- Hf2 S3 Se3 Zr1 in P31m, free-standing 2D crystal, 1 layer: rev-vdW-DF2 (remark: doubtful) CBM depth below vacuum 5.24 eV
- ZrNb2N in P4/nmm: LDA electronic DOS in a window of about ±0.2 eV centered on the Fermi energy 0.746 states/eV per atom